Simulation summary

compound & space group & functional & volume [Å³/atom] \\
\hline
CrSrTeO6 & P312 & r2SCAN meta-GGA & 14 \\
WSrK2O5 & P4mm & r2SCAN meta-GGA & 16 \\